Calculated properties

With RPBE, we obtain for Ti substituting for Ni at the Σ5 (310)[001] symmetric tilt grain boundary in CsCl-type NiAl (one solute atom per 0.78 nm²) (remark: not checked against measurements) a solute segregation energy to the energetically preferred site from a substitutional site in bulk NiAl (negative if bound) of -1.42 eV.